Crystal	Symmetry	Case	Functional	Remark	Result
sapphire (alumina)	-	Ca_{Al}–Vac_{Al}, lowest-energy configuration for each charge state	DFT (r2SCAN)	not checked against measurements	relaxation volume (charge -2, Fermi level at the valence band top) 16.3 Å³; relaxation volume (charge -2, Fermi level at the conduction band bottom) 0.4 Å³; slope of the formation energy with tensile biaxial strain in the (001) plane (charge -2, Fermi level at the valence band top) -456 meV/%; slope of the formation energy with tensile strain under uniaxial stress along [100] (charge -2, Fermi level at the valence band top, minimum over orientations) -243 meV/%; slope of the formation energy with tensile strain under uniaxial stress along [100] (charge -2, Fermi level at the valence band top, maximum over orientations) -81 meV/%
gaseous Ta(OEt)4	-	name: tetraethoxotantalum	binary-encounter-Bethe (BEB) theory on G0W0 levels//ωB97X-D3(BJ)	not checked against measurements	electron-impact ionization rate coefficient (Maxwellian electrons, kT = 2 eV) 1.3e-15 m³/s; electron-impact ionization rate coefficient (Maxwellian electrons, kT = 3 eV) 8.4e-15 m³/s; electron-impact ionization rate coefficient (Maxwellian electrons, kT = 5 eV) 4.9e-14 m³/s; electron-impact ionization rate coefficient (Maxwellian electrons, kT = 10 eV) 2.5e-13 m³/s
[VOF3(OH)]²⁻ dissolved in water	-	tbp, doublet	ωB97M-V/SMD//B3LYP-D4 with 12 explicit outer waters	-	total intrinsic atomic orbital charge on the outer waters -0.49 e
gallium nitride (GaN)	-	Ca_{Ga}–Mn_{Ga}, lowest-energy configuration for each charge state	hybrid DFT (HSE06)	not checked against measurements	transition level above the valence band top at a hydrostatic volume change of -1.5% (+1/0) 0.894 eV; transition level above the valence band top at a hydrostatic volume change of +1.5% (+1/0) 0.868 eV; transition level above the valence band top at -2% biaxial strain in the (001) plane (+1/0) 0.937 eV; transition level above the valence band top at +2% biaxial strain in the (001) plane (+1/0) 0.697 eV; transition level above the valence band top at -1% strain under uniaxial stress along [100] in the most favourable orientation (+1/0) 0.842 eV; transition level above the valence band top at +1% strain under uniaxial stress along [100] in the most favourable orientation (+1/0) 0.811 eV
amorphous HfO2 with 6.7 F per nm²	-	C atom (bonded to 3 H and C; C-C 1.53 Å) of intact adsorbed Ru(EtCp)2, coverage 0.84 per nm²	r²SCAN on r²SCAN+rVV10 geometries	one small patch, and a learned potential made the glass; the surface is metastable, as it has a lower form	Bader charge of C (ground state) 0.00 e; Bader charge of C (with the core hole, counting its charge) -1.15 e; adsorbate's gain of Bader electrons with the core hole (which overstates the charge transfer) 0.07
HF2⁻-induced Si–C bond scission in Si(OH)3–CH3 (low-k OSG cluster model) in aqueous solution	-	1 extra explicit H2O, etchant concentration 1 mol/L, stepwise via adduct	LC-ωPBE-D3(BJ)/SMD//B3LYP-D4	this method missed its lab check; B3LYP-D4 and ωB97M-V disagree, so the saddle may be misplaced; with so few waters the barrier may be far off	Gibbs energy barrier at 25 °C (largest rise from the reactants or any minimum reached first) 159.1 kJ/mol; log10 of the Eyring rate per bond in s⁻¹ (25 °C, 1 mol/L of etchant) -15.1
titanium diboride (TiB2)	P6/mmm, hexagonal	Zr diffusing by the vacancy mechanism, on the Ti sublattice, in a pair with one Ti vacancy	DFT (r2SCAN)	-	Bader charge of Zr (in the lowest state) 1.68 e; magnetic moment of Zr (in the lowest state) 0 μB; relaxation volume (in the lowest state) 4.1 Å³; shortest Zr-B distance (in the lowest state) 2.40 Å; shortest Zr-Ti distance (in the lowest state) 3.01 Å
amorphous Ga-Zn oxide (Ga:Zn = 5:1)	-	12 O atoms (those within 4 Å of the defect) at an O vacancy (charge +2; the missing O was bonded to 3 Ga; nearest metals Ga at 1.8 Å, Ga at 2.0 Å, Ga at 2.4 Å, Ga at 3.2 Å and Ga at 3.2 Å)	DFT (r2SCAN)	not checked against measurements; a learned potential made the glass; without the cell's charged background, about 0.2 eV higher per unit of positive charge	mean initial-state O 1s binding-energy shift (relative to the same atoms without the defect) 0.08 eV
Mg-doped wurtzite ZnS with Mg on 41.7% of cation sites	-	zero pressure, single Zn28Mg20S48 SQS realization, uniform (no nucleation or domain walls) switching through the layered hexagonal structure	r²SCAN+rVV10	-	spontaneous polarization (half the charge switched along c) 60.4 μC/cm²; mean travel of the anions relative to the cations 1.567 Å; effective charge of an anion over its travel -1.99 e
ScAl	Pm-3m	interstitial He, most stable site, He next to 2 Sc, He taken from He gas	DFT (r2SCAN)	not checked against measurements	solution energy (without zero-point energy) 2.93 eV; solution energy (with zero-point energy) 3.03 eV
Mo(110) (clean)	-	band of the N-H stretch of NH bonded to C and two Mo (one mode per cell) at the reacting site after the step aniline → NHPh* + H* (aniline dissociates at a bond to H), lateral cell size 1.1 nm²	DFT-PBEsol	the product may have lower forms	mean length of the stretching bonds 1.030 Å
bare AlN(10-10)	-	ordered monolayer of the carboxylic acid C12H22O2 (R-COOH → RCOO* + H*, R = undec-10-enyl, H* on a surface anion)	rev-vdW-DF2	this kind of calculation missed its lab check	packing density with the lowest energy per molecule (out of 2.59, 3.24 and 4.32) 3.24 molecules/nm²